Computed values

indium hafnium niobium oxide (InHf2NbO8) (space group P1, triclinic)
functional: DFT (r2SCAN)
enthalpy of formation: -3.11 eV per atom

cesium thallium chloride (CsTl3Cl4) (space group P4/mmm, tetragonal)
functional: r2SCAN+rVV10
enthalpy of formation: -1.49 eV per atom

LiEuOs4P4 (space group P4/mmm)
functional: DFT (r2SCAN)
enthalpy of formation: -0.63 eV per atom

U3ZrN4Te2 (space group P4/mmm, tetragonal)
functional: DFT (r2SCAN)
enthalpy of formation: -1.65 eV per atom

defect pyrochlore CsFe2F6 (space group Fd-3m, cubic)
functional: DFT (r2SCAN)
enthalpy of formation: -2.73 eV per atom

lanthanum rhodium boride (La2Rh5B4) (space group Fmmm, orthorhombic)
functional: DFT-PBE
enthalpy of formation: -0.69 eV per atom

Ca2TiSiO6 (space group Fm-3m)
functional: r2SCAN+U
enthalpy of formation: -3.32 eV per atom

europium palladium gold hydride (Eu2Pd5AuH) (space group Ima2, orthorhombic)
functional: DFT (r2SCAN)
enthalpy of formation: -0.59 eV per atom